Simulation summary

According to r2SCAN with semicore states, an O atom (bonded to 1 In, 2 Ga and 1 Zn at 1.83 to 2.45 Å) in non-crystalline InGaZnO4 (defect-free, quenched sample 7) (remark: such values missed their lab check; a learned potential made the glass; the sign means little, as η is near 1) has a ¹⁷O quadrupole coupling constant (C_Q) of 4.33 MHz.